First-principles data

Calculations on the Li–In complex (Li(i)–In(Ga)) in β-gallium oxide (No. 12) with DFT-HSE06 yield a binding energy (positive if they attract) (In_Ga(0) + Li_i(+1) → In_Ga–Li_i(+1)) of 0.10 eV. Calculations on Br on the S site in MgPSeS2 (No. 12) with r2SCAN+rVV10 with HSE06 band edges yield a transition level above valence band (+1/0) of 1.62 eV, a transition level below conduction band (+1/0) of 1.83 eV, a transition level above valence band (0/-1) of 2.04 eV and a transition level below conduction band (0/-1) of 1.41 eV. Calculations on the Ti–N complex (Ti(In)–N(O)) in bixbyite indium oxide (No. 206) with DFT-r2SCAN (remark: N_O–Ti_In(+5) may not be converged) yield a transition level above valence band (+5/+3) of -0.37 eV. With r2SCAN with HSE06 band edges, we obtain for an O vacancy in Sr3Sc2O6 (No. 139) (Wyckoff site 8g, x = 0, y = 0.5, z = 0.08) (remark: further charges may be stable) a unpaired electrons (charge +2) of 0.00, a unpaired electrons (charge +1) of 1 and a unpaired electrons (charge 0) of 0.00. With r2SCAN+rVV10, we obtain for CaYRh (I4mm) a net moment of 0.03 μB per atom. Calculations on the vacancy–Li complex (V(O)–Li(Be)) in wurtzite beryllium oxide with DFT-HSE06 (remark: Li_Be–v_O(-3) is lower with its parts further apart) yield a binding energy (positive if they attract) (Li_Be(-1) + v_O(-2) → Li_Be–v_O(-3)) of -1.01 eV. With RPA+ on r2SCAN's orbitals, we obtain for interstitial Sb diffusion in zinc blende ZnS (charge state -1) (remark: In r2SCAN a form with the displaced host atom further from the guest, or the host further rearranged, lies up to 0.2 eV below the lowest compact form; this method missed its lab check) a migration barrier (in all three dimensions) of 0.46 eV. Calculations on the monoclinic Cu2SiS3(201) surface (No. 9) (outermost layer S, subsurface Si (out of SiS), S (out of CuS) and Cu, from the bulk band edges) with DFT-r2SCAN yield an ionization potential of 5.18 eV. Calculations on CrNbTe4 (P2/m) with r2SCAN+rVV10 yield a states at Fermi level with spin-orbit coupling of 0.29 per eV per atom. Calculations on a F vacancy in La3Mo4O16F (No. 2) (growth conditions giving the lowest defect formation energy) with r2SCAN with HSE06 band edges (remark: further charges may be stable) yield a formation energy with Fermi level in mid gap of -0.01 eV. With DFT-r2SCAN, we obtain for the MnZr2Se4(201) surface (No. 12) (outermost layer Mn0.5Se0.5 (out of MnSe2), subsurface a half layer of Zr, a half layer of Se, a half layer of Se, a half layer of Zr, Mn0.5Se1.5 (out of MnSe2) and Zr) a surface energy of 0.55 J/m². Calculations on the HfCuGe(100) surface (No. 62) (outermost layer a half layer of Hf, subsurface Cu) with DFT-r2SCAN yield a work function of 3.65 eV. Calculations on a (010)-oriented surface of sodium nickel fluoride (NaNiF3) (No. 62) (outermost layer F, subsurface Ni, from the bulk band edges) with DFT-HSE06 yield an electron affinity of 1.60 eV. Calculations on As2TeSe6 (No. 12) with r2SCAN+rVV10 yield an exfoliation energy of 23.1 meV/Å², an exfoliation energy of 92 meV/atom, a layer states at Fermi level of 0.43 per eV per atom, a layer work function of 5.58 eV and a layer thickness between outermost nuclei of 3.36 Å. Calculations on N on Se's site in ZnGa2Se4 (P-42m) with r2SCAN with HSE06 band edges (remark: further charges may be stable) yield a zero phonon line (electron capture at charge 0) of 1.32 eV, a relaxation energy (electron capture at charge 0) of 0.41 eV, a mean phonon energy (electron capture at charge 0) of 31 meV, a lower bound on the Huang Rhys factor (electron capture at charge 0) of 13.5, a classical barrier to nonradiative capture (electron capture at charge 0) of 0.49 eV and an emission peak if radiative (electron capture at charge 0) of 0.90 eV. With r2SCAN with HSE06 band edges, we obtain for F on the O site in tetragonal scheelite bismuth vanadate a zero phonon line (hole capture at charge 0) of 2.20 eV, a relaxation energy (hole capture at charge 0) of 0.84 eV, a mean phonon energy (hole capture at charge 0) of 72 meV, a classical barrier to nonradiative capture (hole capture at charge 0) of 0.54 eV, an emission peak if radiative (hole capture at charge 0) of 1.35 eV and an emission width at 300 K (hole capture at charge 0) of 0.62 eV. With r2SCAN with HSE06 band edges, we obtain for a Sn vacancy in tritin tetroxide (Sn3O4) (No. 135) (Wyckoff site 8h, x = 0.15, y = 0.17, z = 0, growth conditions giving the lowest defect formation energy) (remark: further charges may be stable) a formation energy with Fermi level in mid gap of 2.30 eV. With r2SCAN with HSE06 band edges, we obtain for Sb on Ga's site in Mg2GaSbN4 (Pmn21) (in equilibrium with the phases into which the crystal would decompose) a formation energy with Fermi level at valence band top (charge +2) of -2.07 eV. Calculations on the BiCo2BP2O10(100) surface (No. 11) (outermost layer B (out of BO2), subsurface 2 O, 2 O (out of BO2) and O) with r2SCAN+U yield an outer atoms move out from slab middle (B) of -0.45 Å. Calculations on Zn on the Be site in Zn3BeS4 (No. 121) (growth conditions giving the lowest defect formation energy) with r2SCAN with HSE06 band edges yield a formation energy with Fermi level in mid gap of 0.05 eV. Calculations on the In–C complex (In(Hf)–C(O)) in monoclinic hafnium oxide (No. 14) with PBE0 yield a metastable transition level above valence band (+1/0) of 3.47 eV and a metastable transition level above valence band (-2/-3) of 3.65 eV. Calculations on the (11-1) surface of CaWF5 (C2/c) (ending in half a plane of W over 2 F, from the bulk band edges) with DFT-HSE06 yield an ionization potential of 5.22 eV. Calculations on V on U's site in UO2Cl2 (Pnma) with r2SCAN with HSE06 band edges yield a transition level above valence band (+1/0) of 1.38 eV, a transition level below conduction band (+1/0) of 2.06 eV, a transition level above valence band (0/-1) of 1.59 eV and a transition level below conduction band (0/-1) of 1.84 eV. With DD-RSH-CAM, we obtain for Se on the Zn site in ordered ZnSe0.5S0.5 (No. 160) (site 3a: 0 0 0) (remark: further charges may be stable) a transition level above valence band (+2/+1) of 0.55 eV, a transition level below conduction band (+2/+1) of 2.69 eV, a transition level above valence band (+1/0) of 0.99 eV, a transition level below conduction band (+1/0) of 2.25 eV, a transition level above valence band (0/-2) of 2.21 eV and a transition level below conduction band (0/-2) of 1.03 eV.